Simulation summary

TiNi2 (space group I4/mmm, no. 139) by DFT (r2SCAN) -> volume per atom 12.2 Å^3/atom
Sc4C2P (space group Cmcm, no. 63) by DFT (r2SCAN) -> volume per atom 15.7 Å^3/atom
Ti5NbSn2 (space group I4/mmm) by DFT (r2SCAN) -> volume per atom 18.2 Å^3/atom
FrMnGaF6 (space group Imma, no. 74) by r2SCAN+U -> volume per atom 16.3 Å^3/atom
Cu2Cd3Br8 (space group C2/m, no. 12) by r2SCAN+rVV10 -> volume per atom 26.7 Å^3/atom
Cs2RuBr2F4 (space group Fmmm) by r2SCAN+rVV10 -> volume per atom 23.5 Å^3/atom
Tl3LaNp2Se6 (space group C2/m, no. 12) by r2SCAN+rVV10 -> volume per atom 30.6 Å^3/atom
K2Al(CO3)(PO4) (space group P21/m) by DFT (r2SCAN) -> volume per atom 14.0 Å^3/atom